Relaxed structures from a DFT study of CH3OH adsorbed on Ir(111) precovered with 2.9 CH2CHCH2 per nm²

They can include metastable forms and reference structures, such as a clean host or a free molecule. Learned potentials proposed many of the starting structures, and made any amorphous part.

A slab (C10H19Ir96O), relaxed in rev-vdW-DF2 with the first 64 atoms held:
126
Lattice="10.9144 0 0 -5.4572 9.4522 0 0 0 30" pbc="T T F"
Ir 1.364 0.788 6
Ir 4.093 0.788 6
Ir 6.822 0.788 6
Ir 9.55 0.788 6
Ir 0 3.151 6
Ir 2.729 3.151 6
Ir 5.457 3.151 6
Ir 8.186 3.151 6
Ir -1.364 5.514 6
Ir 1.364 5.514 6
Ir 4.093 5.514 6
Ir 6.822 5.514 6
Ir -2.729 7.877 6
Ir 0 7.877 6
Ir 2.729 7.877 6
Ir 5.457 7.877 6
Ir 0 0 8.228
Ir 2.729 0 8.228
Ir 5.457 0 8.228
Ir 8.186 0 8.228
Ir -1.364 2.363 8.228
Ir 1.364 2.363 8.228
Ir 4.093 2.363 8.228
Ir 6.822 2.363 8.228
Ir -2.729 4.726 8.228
Ir 0 4.726 8.228
Ir 2.729 4.726 8.228
Ir 5.457 4.726 8.228
Ir -4.093 7.089 8.228
Ir -1.364 7.089 8.228
Ir 1.364 7.089 8.228
Ir 4.093 7.089 8.228
Ir 0 1.575 10.456
Ir 2.729 1.575 10.456
Ir 5.457 1.575 10.456
Ir 8.186 1.575 10.456
Ir -1.364 3.938 10.456
Ir 1.364 3.938 10.456
Ir 4.093 3.938 10.456
Ir 6.822 3.938 10.456
Ir -2.729 6.301 10.456
Ir 0 6.301 10.456
Ir 2.729 6.301 10.456
Ir 5.457 6.301 10.456
Ir -4.093 8.665 10.456
Ir -1.364 8.665 10.456
Ir 1.364 8.665 10.456
Ir 4.093 8.665 10.456
Ir 1.364 0.788 12.684
Ir 4.093 0.788 12.684
Ir 6.822 0.788 12.684
Ir 9.55 0.788 12.684
Ir 0 3.151 12.684
Ir 2.729 3.151 12.684
Ir 5.457 3.151 12.684
Ir 8.186 3.151 12.684
Ir -1.364 5.514 12.684
Ir 1.364 5.514 12.684
Ir 4.093 5.514 12.684
Ir 6.822 5.514 12.684
Ir -2.729 7.877 12.684
Ir 0 7.877 12.684
Ir 2.729 7.877 12.684
Ir 5.457 7.877 12.684
Ir 2.724 0.004 14.908
Ir 5.456 0.008 14.922
Ir 8.2 0.002 14.909
Ir 9.557 2.349 14.913
Ir 1.365 2.361 14.926
Ir 4.092 2.356 14.902
Ir 6.829 2.351 14.928
Ir 0.014 4.713 14.893
Ir 2.737 4.731 14.909
Ir 5.467 4.719 14.902
Ir 8.19 4.698 14.891
Ir -1.358 7.09 14.923
Ir 1.385 7.096 14.894
Ir 4.106 7.087 14.931
Ir 6.82 7.078 14.896
Ir 5.456 9.449 14.914
Ir 4.105 3.933 17.017
Ir -1.322 3.955 17.047
Ir -4.086 8.61 17.047
Ir 1.355 8.671 17.047
Ir 8.227 1.584 17.15
Ir -2.717 6.274 17.073
Ir 0.025 6.294 17.065
Ir -1.357 8.644 17.115
Ir 0.013 1.538 17.151
Ir 2.714 1.58 17.16
Ir 5.428 1.581 17.159
Ir 6.843 3.919 17.177
Ir 1.389 3.97 17.172
Ir 2.743 6.312 17.18
Ir 5.494 6.259 17.172
Ir 4.074 8.676 17.152
C 0.65 1.324 19.179
C 1.97 2.013 19.165
C 5.615 2.162 19.2
C 8.092 2.22 19.182
C 6.836 3.021 19.168
C 1.833 3.499 19.203
C 4.877 6.108 19.204
C 3.525 6.742 19.17
C 3.606 8.231 19.185
H -2.363 7.968 19.376
H 0.724 0.266 19.472
H 4.715 2.688 19.55
H 8.971 2.813 19.476
H 2.74 4.016 19.545
H 4.863 5.062 19.542
O -1.564 8.537 19.464
H 2.664 8.709 19.49
H 5.742 1.23 19.775
H 8.04 1.3 19.789
H 2.763 1.566 19.79
H -0.125 1.827 19.784
H 0.961 3.855 19.78
H 6.824 3.922 19.808
H 2.755 6.287 19.819
H 5.62 6.675 19.792
H -0.378 6.825 19.794
H 4.439 8.635 19.785
C -0.567 7.822 20.228
H 0.355 8.414 20.175
H -0.904 7.737 21.273

A slab (C10H19Ir96O), relaxed in rev-vdW-DF2 with the first 64 atoms held:
126
Lattice="10.9144 0 0 -5.4572 9.4522 0 0 0 30" pbc="T T F"
Ir 1.364 0.788 6
Ir 4.093 0.788 6
Ir 6.822 0.788 6
Ir 9.55 0.788 6
Ir 0 3.151 6
Ir 2.729 3.151 6
Ir 5.457 3.151 6
Ir 8.186 3.151 6
Ir -1.364 5.514 6
Ir 1.364 5.514 6
Ir 4.093 5.514 6
Ir 6.822 5.514 6
Ir -2.729 7.877 6
Ir 0 7.877 6
Ir 2.729 7.877 6
Ir 5.457 7.877 6
Ir 0 0 8.228
Ir 2.729 0 8.228
Ir 5.457 0 8.228
Ir 8.186 0 8.228
Ir -1.364 2.363 8.228
Ir 1.364 2.363 8.228
Ir 4.093 2.363 8.228
Ir 6.822 2.363 8.228
Ir -2.729 4.726 8.228
Ir 0 4.726 8.228
Ir 2.729 4.726 8.228
Ir 5.457 4.726 8.228
Ir -4.093 7.089 8.228
Ir -1.364 7.089 8.228
Ir 1.364 7.089 8.228
Ir 4.093 7.089 8.228
Ir 0 1.575 10.456
Ir 2.729 1.575 10.456
Ir 5.457 1.575 10.456
Ir 8.186 1.575 10.456
Ir -1.364 3.938 10.456
Ir 1.364 3.938 10.456
Ir 4.093 3.938 10.456
Ir 6.822 3.938 10.456
Ir -2.729 6.301 10.456
Ir 0 6.301 10.456
Ir 2.729 6.301 10.456
Ir 5.457 6.301 10.456
Ir -4.093 8.665 10.456
Ir -1.364 8.665 10.456
Ir 1.364 8.665 10.456
Ir 4.093 8.665 10.456
Ir 1.364 0.788 12.684
Ir 4.093 0.788 12.684
Ir 6.822 0.788 12.684
Ir 9.55 0.788 12.684
Ir 0 3.151 12.684
Ir 2.729 3.151 12.684
Ir 5.457 3.151 12.684
Ir 8.186 3.151 12.684
Ir -1.364 5.514 12.684
Ir 1.364 5.514 12.684
Ir 4.093 5.514 12.684
Ir 6.822 5.514 12.684
Ir -2.729 7.877 12.684
Ir 0 7.877 12.684
Ir 2.729 7.877 12.684
Ir 5.457 7.877 12.684
Ir 5.458 0 14.921
Ir 6.801 2.343 14.928
Ir -1.355 2.357 14.882
Ir 1.378 2.377 14.926
Ir 4.106 2.363 14.892
Ir -2.718 4.728 14.887
Ir 0.012 4.733 14.909
Ir 2.719 4.72 14.903
Ir 5.46 4.733 14.901
Ir -1.349 7.094 14.931
Ir 1.366 7.079 14.896
Ir 4.105 7.093 14.917
Ir 6.819 7.086 14.896
Ir -2.717 9.441 14.907
Ir 2.743 9.436 14.913
Ir 5.455 9.441 14.902
Ir 2.724 1.579 17.048
Ir -1.39 3.92 17.049
Ir 4.118 3.951 17.047
Ir 2.734 6.299 17.041
Ir 1.402 8.645 17.049
Ir -4.063 8.673 17.045
Ir 0 1.577 17.059
Ir 8.212 1.582 17.06
Ir 6.842 3.951 17.064
Ir -2.73 6.288 17.068
Ir 0.021 6.292 17.158
Ir 5.475 6.279 17.182
Ir -1.347 8.643 17.163
Ir 5.478 1.59 17.252
Ir 1.381 3.911 17.307
Ir 4.107 8.684 17.309
C 4.437 0.973 19.268
C 0.516 4.493 19.307
C 0.231 5.938 19.255
C 5.286 6.659 19.272
C 5.035 8.113 19.296
C -1.195 8.971 19.262
H 3.53 1.576 19.412
C 5.691 1.634 19.405
H 8.389 2.93 19.391
C 1.819 3.931 19.426
C 3.754 8.722 19.444
H -0.331 3.838 19.544
H -5.003 8.75 19.479
H 1.052 6.557 19.647
H 6.551 1.046 19.737
H 2.662 4.585 19.67
H 4.449 6.069 19.673
H -0.724 6.201 19.728
H 2.908 8.085 19.722
H -0.327 8.435 19.664
H -2.132 8.638 19.729
H 9.155 0.295 19.822
H 5.689 2.668 19.756
H 1.897 2.918 19.831
H 6.232 6.377 19.753
H -2.732 5.013 20.264
O 8.618 2.958 20.351
C 8.029 4.129 20.91
H 6.942 4.009 21.078
H -2.402 4.307 21.881

A slab (C10H19Ir96O), relaxed in rev-vdW-DF2 with the first 64 atoms held:
126
Lattice="10.9144 0 0 -5.4572 9.4522 0 0 0 30" pbc="T T F"
Ir 1.364 0.788 6
Ir 4.093 0.788 6
Ir 6.822 0.788 6
Ir 9.55 0.788 6
Ir 0 3.151 6
Ir 2.729 3.151 6
Ir 5.457 3.151 6
Ir 8.186 3.151 6
Ir -1.364 5.514 6
Ir 1.364 5.514 6
Ir 4.093 5.514 6
Ir 6.822 5.514 6
Ir -2.729 7.877 6
Ir 0 7.877 6
Ir 2.729 7.877 6
Ir 5.457 7.877 6
Ir 0 0 8.228
Ir 2.729 0 8.228
Ir 5.457 0 8.228
Ir 8.186 0 8.228
Ir -1.364 2.363 8.228
Ir 1.364 2.363 8.228
Ir 4.093 2.363 8.228
Ir 6.822 2.363 8.228
Ir -2.729 4.726 8.228
Ir 0 4.726 8.228
Ir 2.729 4.726 8.228
Ir 5.457 4.726 8.228
Ir -4.093 7.089 8.228
Ir -1.364 7.089 8.228
Ir 1.364 7.089 8.228
Ir 4.093 7.089 8.228
Ir 0 1.575 10.456
Ir 2.729 1.575 10.456
Ir 5.457 1.575 10.456
Ir 8.186 1.575 10.456
Ir -1.364 3.938 10.456
Ir 1.364 3.938 10.456
Ir 4.093 3.938 10.456
Ir 6.822 3.938 10.456
Ir -2.729 6.301 10.456
Ir 0 6.301 10.456
Ir 2.729 6.301 10.456
Ir 5.457 6.301 10.456
Ir -4.093 8.665 10.456
Ir -1.364 8.665 10.456
Ir 1.364 8.665 10.456
Ir 4.093 8.665 10.456
Ir 1.364 0.788 12.684
Ir 4.093 0.788 12.684
Ir 6.822 0.788 12.684
Ir 9.55 0.788 12.684
Ir 0 3.151 12.684
Ir 2.729 3.151 12.684
Ir 5.457 3.151 12.684
Ir 8.186 3.151 12.684
Ir -1.364 5.514 12.684
Ir 1.364 5.514 12.684
Ir 4.093 5.514 12.684
Ir 6.822 5.514 12.684
Ir -2.729 7.877 12.684
Ir 0 7.877 12.684
Ir 2.729 7.877 12.684
Ir 5.457 7.877 12.684
Ir -1.352 2.378 14.893
Ir 1.385 2.364 14.93
Ir 4.099 2.357 14.892
Ir 6.822 2.381 14.933
Ir -2.718 4.715 14.92
Ir -0.002 4.725 14.925
Ir 2.721 4.716 14.884
Ir 5.473 4.721 14.926
Ir -4.075 7.067 14.899
Ir -1.355 7.096 14.95
Ir 1.359 7.074 14.894
Ir 4.108 7.069 14.9
Ir -5.44 9.45 14.88
Ir -2.71 9.449 14.931
Ir -0.001 9.446 14.892
Ir 2.732 9.447 14.897
Ir -0.006 1.517 17.046
Ir 2.758 6.299 17.042
Ir 8.207 1.536 17.063
Ir 5.486 1.571 17.051
Ir -1.346 3.876 17.145
Ir 4.063 3.929 17.051
Ir -2.7 6.292 17.054
Ir -4.117 8.638 17.055
Ir 1.4 8.656 17.055
Ir 4.11 8.655 17.067
Ir 2.709 1.581 17.182
Ir 1.375 3.947 17.181
Ir 0.051 6.31 17.158
Ir 5.448 6.303 17.177
Ir -1.351 8.634 17.203
Ir 6.819 3.911 17.283
C -0.726 3.679 19.184
C 0.6 4.365 19.172
C 0.456 5.85 19.203
H 7.491 0.396 19.3
C 3.997 0.668 19.282
C 2.799 1.468 19.32
C 6.791 5.064 19.288
C 5.669 6.014 19.273
H 4.962 1.19 19.389
C 6.648 3.653 19.422
C -1.402 8.691 19.351
H -0.673 2.623 19.492
H -3.125 5.494 19.458
H 1.353 6.38 19.556
H 1.904 0.965 19.704
H 2.934 2.481 19.715
H 5.66 3.282 19.711
H 4.735 5.598 19.675
H 5.909 6.983 19.732
H -2.303 8.187 19.721
H -0.461 8.297 19.742
H 7.477 3.059 19.813
H 1.377 3.939 19.829
H -1.484 4.203 19.794
H -0.43 6.187 19.767
H 3.317 8.141 20.115
O 7.308 0.19 20.25
C 2.997 8.972 20.771
H 9.31 0.209 20.9
H 2.718 8.566 21.753

A slab (C10H19Ir96O), relaxed in rev-vdW-DF2 with the first 64 atoms held:
126
Lattice="10.9144 0 0 -5.4572 9.4522 0 0 0 30" pbc="T T F"
Ir 1.364 0.788 6
Ir 4.093 0.788 6
Ir 6.822 0.788 6
Ir 9.55 0.788 6
Ir 0 3.151 6
Ir 2.729 3.151 6
Ir 5.457 3.151 6
Ir 8.186 3.151 6
Ir -1.364 5.514 6
Ir 1.364 5.514 6
Ir 4.093 5.514 6
Ir 6.822 5.514 6
Ir -2.729 7.877 6
Ir 0 7.877 6
Ir 2.729 7.877 6
Ir 5.457 7.877 6
Ir 0 0 8.228
Ir 2.729 0 8.228
Ir 5.457 0 8.228
Ir 8.186 0 8.228
Ir -1.364 2.363 8.228
Ir 1.364 2.363 8.228
Ir 4.093 2.363 8.228
Ir 6.822 2.363 8.228
Ir -2.729 4.726 8.228
Ir 0 4.726 8.228
Ir 2.729 4.726 8.228
Ir 5.457 4.726 8.228
Ir -4.093 7.089 8.228
Ir -1.364 7.089 8.228
Ir 1.364 7.089 8.228
Ir 4.093 7.089 8.228
Ir 0 1.575 10.456
Ir 2.729 1.575 10.456
Ir 5.457 1.575 10.456
Ir 8.186 1.575 10.456
Ir -1.364 3.938 10.456
Ir 1.364 3.938 10.456
Ir 4.093 3.938 10.456
Ir 6.822 3.938 10.456
Ir -2.729 6.301 10.456
Ir 0 6.301 10.456
Ir 2.729 6.301 10.456
Ir 5.457 6.301 10.456
Ir -4.093 8.665 10.456
Ir -1.364 8.665 10.456
Ir 1.364 8.665 10.456
Ir 4.093 8.665 10.456
Ir 1.364 0.788 12.684
Ir 4.093 0.788 12.684
Ir 6.822 0.788 12.684
Ir 9.55 0.788 12.684
Ir 0 3.151 12.684
Ir 2.729 3.151 12.684
Ir 5.457 3.151 12.684
Ir 8.186 3.151 12.684
Ir -1.364 5.514 12.684
Ir 1.364 5.514 12.684
Ir 4.093 5.514 12.684
Ir 6.822 5.514 12.684
Ir -2.729 7.877 12.684
Ir 0 7.877 12.684
Ir 2.729 7.877 12.684
Ir 5.457 7.877 12.684
Ir 8.185 0.004 14.899
Ir -1.365 2.372 14.917
Ir 1.375 2.36 14.898
Ir 4.093 2.35 14.899
Ir 6.832 2.355 14.902
Ir -2.713 4.72 14.9
Ir -0.008 4.712 14.92
Ir 2.737 4.738 14.909
Ir 5.461 4.727 14.909
Ir -1.357 7.101 14.92
Ir 1.386 7.079 14.922
Ir 4.092 7.073 14.907
Ir 6.821 7.078 14.894
Ir -2.711 9.447 14.917
Ir -0.009 9.439 14.904
Ir 5.457 9.445 14.877
Ir 0.036 1.543 17.047
Ir 5.49 1.575 17.049
Ir 1.387 3.919 17.049
Ir -4.12 8.644 17.04
Ir 4.107 8.69 17.036
Ir 4.11 3.901 17.058
Ir 6.808 3.947 17.057
Ir -2.731 6.299 17.052
Ir 0.011 6.296 17.056
Ir 1.375 8.669 17.062
Ir 2.715 1.571 17.187
Ir 8.206 1.553 17.17
Ir 5.477 6.29 17.174
Ir -1.346 3.945 17.267
Ir 2.718 6.3 17.305
Ir -1.348 8.642 17.288
C 4.02 0.237 19.309
C 2.857 1.141 19.266
C 8.46 1.877 19.264
C 8.668 3.332 19.299
C 5.074 6.38 19.268
C 3.656 6.792 19.303
C -0.978 3.972 19.405
C 2.546 5.906 19.426
C -1.514 8.271 19.419
H 4.988 0.707 19.523
H 7.774 3.932 19.509
H 3.468 7.853 19.513
H 1.924 0.665 19.604
H 9.329 1.303 19.616
H 5.107 3.152 19.595
H -0.106 3.364 19.665
H 2.73 4.853 19.662
H 5.266 5.388 19.695
H 5.741 7.132 19.71
H -2.476 7.812 19.672
H 7.533 1.575 19.767
H 3.018 2.092 19.789
H -0.945 4.999 19.78
H 1.604 6.298 19.82
H -0.64 7.732 19.793
O 5.619 3.079 20.432
H 4.24 4.261 21.501
C 4.781 3.301 21.563
H 4.048 2.487 21.706
H 5.44 3.331 22.441

A slab (C10H19Ir96O), relaxed in rev-vdW-DF2 with the first 64 atoms held:
126
Lattice="10.9144 0 0 -5.4572 9.4522 0 0 0 30" pbc="T T F"
Ir 1.364 0.788 6
Ir 4.093 0.788 6
Ir 6.822 0.788 6
Ir 9.55 0.788 6
Ir 0 3.151 6
Ir 2.729 3.151 6
Ir 5.457 3.151 6
Ir 8.186 3.151 6
Ir -1.364 5.514 6
Ir 1.364 5.514 6
Ir 4.093 5.514 6
Ir 6.822 5.514 6
Ir -2.729 7.877 6
Ir 0 7.877 6
Ir 2.729 7.877 6
Ir 5.457 7.877 6
Ir 0 0 8.228
Ir 2.729 0 8.228
Ir 5.457 0 8.228
Ir 8.186 0 8.228
Ir -1.364 2.363 8.228
Ir 1.364 2.363 8.228
Ir 4.093 2.363 8.228
Ir 6.822 2.363 8.228
Ir -2.729 4.726 8.228
Ir 0 4.726 8.228
Ir 2.729 4.726 8.228
Ir 5.457 4.726 8.228
Ir -4.093 7.089 8.228
Ir -1.364 7.089 8.228
Ir 1.364 7.089 8.228
Ir 4.093 7.089 8.228
Ir 0 1.575 10.456
Ir 2.729 1.575 10.456
Ir 5.457 1.575 10.456
Ir 8.186 1.575 10.456
Ir -1.364 3.938 10.456
Ir 1.364 3.938 10.456
Ir 4.093 3.938 10.456
Ir 6.822 3.938 10.456
Ir -2.729 6.301 10.456
Ir 0 6.301 10.456
Ir 2.729 6.301 10.456
Ir 5.457 6.301 10.456
Ir -4.093 8.665 10.456
Ir -1.364 8.665 10.456
Ir 1.364 8.665 10.456
Ir 4.093 8.665 10.456
Ir 1.364 0.788 12.684
Ir 4.093 0.788 12.684
Ir 6.822 0.788 12.684
Ir 9.55 0.788 12.684
Ir 0 3.151 12.684
Ir 2.729 3.151 12.684
Ir 5.457 3.151 12.684
Ir 8.186 3.151 12.684
Ir -1.364 5.514 12.684
Ir 1.364 5.514 12.684
Ir 4.093 5.514 12.684
Ir 6.822 5.514 12.684
Ir -2.729 7.877 12.684
Ir 0 7.877 12.684
Ir 2.729 7.877 12.684
Ir 5.457 7.877 12.684
Ir 5.46 0.003 14.929
Ir 8.188 0.009 14.908
Ir 1.37 2.342 14.916
Ir -1.349 2.357 14.908
Ir 4.104 2.353 14.894
Ir 6.828 2.365 14.919
Ir -2.718 4.719 14.928
Ir 0.006 4.71 14.917
Ir 2.733 4.723 14.916
Ir 5.481 4.736 14.891
Ir -4.074 7.091 14.912
Ir -1.364 7.086 14.91
Ir 1.363 7.106 14.883
Ir 4.108 7.11 14.896
Ir -5.446 9.446 14.93
Ir -2.722 9.435 14.909
Ir 8.207 1.612 17.035
Ir 0.051 6.296 17.03
Ir 5.436 6.326 17.044
Ir 2.788 1.579 17.052
Ir 1.397 3.944 17.118
Ir 4.107 3.946 17.056
Ir 2.741 6.315 17.059
Ir 0.019 1.549 17.178
Ir 5.481 1.607 17.17
Ir -1.319 3.937 17.155
Ir 6.785 3.967 17.153
Ir -2.714 6.277 17.168
Ir -1.355 8.629 17.162
Ir -4.046 8.664 17.155
Ir 1.36 8.667 17.173
Ir 4.056 8.674 17.167
C 0.014 0.636 19.176
C 5.978 1.141 19.191
C -1.51 4.519 19.194
C 6.929 4.601 19.187
C -2.721 5.392 19.165
C -0.732 8.456 19.194
C 0.612 9.104 19.169
C -4.214 9.246 19.199
C 4.227 9.267 19.206
H 2.254 3.019 19.35
H 2.139 0.343 19.523
H 8.801 0.374 19.544
H 6.916 1.629 19.494
O 1.583 3.728 19.481
H -0.602 5.035 19.533
H 6.051 5.19 19.494
H -0.701 7.406 19.519
H 0.024 1.544 19.807
H 5.145 1.537 19.799
H -1.639 3.583 19.766
H 6.986 3.676 19.787
H 3.143 5.105 19.821
H -2.694 6.292 19.806
H -4.314 8.31 19.777
H 4.322 8.327 19.777
H 1.385 8.651 19.816
H -1.482 9.006 19.788
H 1.485 5.637 20.229
C 2.182 4.79 20.258
H 2.315 4.447 21.295

A slab (C9H15Ir96), relaxed in rev-vdW-DF2 with the first 64 atoms held:
120
Lattice="10.9144 0 0 -5.4572 9.4522 0 0 0 30" pbc="T T F"
Ir 1.364 0.788 6
Ir 4.093 0.788 6
Ir 6.822 0.788 6
Ir 9.55 0.788 6
Ir 0 3.151 6
Ir 2.729 3.151 6
Ir 5.457 3.151 6
Ir 8.186 3.151 6
Ir -1.364 5.514 6
Ir 1.364 5.514 6
Ir 4.093 5.514 6
Ir 6.822 5.514 6
Ir -2.729 7.877 6
Ir 0 7.877 6
Ir 2.729 7.877 6
Ir 5.457 7.877 6
Ir 0 0 8.228
Ir 2.729 0 8.228
Ir 5.457 0 8.228
Ir 8.186 0 8.228
Ir -1.364 2.363 8.228
Ir 1.364 2.363 8.228
Ir 4.093 2.363 8.228
Ir 6.822 2.363 8.228
Ir -2.729 4.726 8.228
Ir 0 4.726 8.228
Ir 2.729 4.726 8.228
Ir 5.457 4.726 8.228
Ir -4.093 7.089 8.228
Ir -1.364 7.089 8.228
Ir 1.364 7.089 8.228
Ir 4.093 7.089 8.228
Ir 0 1.575 10.456
Ir 2.729 1.575 10.456
Ir 5.457 1.575 10.456
Ir 8.186 1.575 10.456
Ir -1.364 3.938 10.456
Ir 1.364 3.938 10.456
Ir 4.093 3.938 10.456
Ir 6.822 3.938 10.456
Ir -2.729 6.301 10.456
Ir 0 6.301 10.456
Ir 2.729 6.301 10.456
Ir 5.457 6.301 10.456
Ir -4.093 8.665 10.456
Ir -1.364 8.665 10.456
Ir 1.364 8.665 10.456
Ir 4.093 8.665 10.456
Ir 1.364 0.788 12.684
Ir 4.093 0.788 12.684
Ir 6.822 0.788 12.684
Ir 9.55 0.788 12.684
Ir 0 3.151 12.684
Ir 2.729 3.151 12.684
Ir 5.457 3.151 12.684
Ir 8.186 3.151 12.684
Ir -1.364 5.514 12.684
Ir 1.364 5.514 12.684
Ir 4.093 5.514 12.684
Ir 6.822 5.514 12.684
Ir -2.729 7.877 12.684
Ir 0 7.877 12.684
Ir 2.729 7.877 12.684
Ir 5.457 7.877 12.684
Ir 5.459 0.001 14.921
Ir 6.805 2.345 14.922
Ir -1.355 2.356 14.881
Ir 1.376 2.377 14.922
Ir 4.109 2.361 14.895
Ir -2.718 4.729 14.888
Ir 0.011 4.734 14.909
Ir 2.718 4.718 14.905
Ir 5.459 4.731 14.902
Ir -1.349 7.095 14.929
Ir 1.366 7.077 14.895
Ir 4.105 7.091 14.916
Ir 6.819 7.087 14.896
Ir -2.716 9.442 14.908
Ir 2.744 9.436 14.915
Ir 5.456 9.44 14.901
Ir 2.725 1.58 17.044
Ir -1.395 3.918 17.048
Ir 4.116 3.948 17.049
Ir 2.732 6.296 17.042
Ir 1.401 8.64 17.047
Ir -4.06 8.675 17.046
Ir -0.001 1.575 17.058
Ir 8.216 1.583 17.058
Ir 6.843 3.951 17.062
Ir -2.729 6.291 17.067
Ir 0.017 6.296 17.157
Ir 5.474 6.277 17.176
Ir -1.348 8.654 17.171
Ir 5.48 1.589 17.274
Ir 1.375 3.91 17.309
Ir 4.107 8.678 17.308
C 4.555 1.034 19.284
C 0.467 4.479 19.291
C 0.189 5.926 19.254
C 5.3 6.638 19.269
C 5.051 8.091 19.292
C -1.156 9.034 19.26
C 5.847 1.619 19.407
C 1.762 3.901 19.433
C 3.768 8.699 19.438
H 3.69 1.68 19.479
H -0.396 3.83 19.487
H -4.986 8.729 19.472
H 6.685 0.971 19.681
H 2.602 4.548 19.706
H 4.465 6.047 19.67
H -0.773 6.188 19.713
H 6.25 6.353 19.742
H 1.008 6.534 19.665
H 2.924 8.063 19.724
H -0.315 8.453 19.659
H -2.101 8.751 19.744
H 9.173 0.271 19.816
H 5.931 2.647 19.771
H 1.826 2.881 19.823
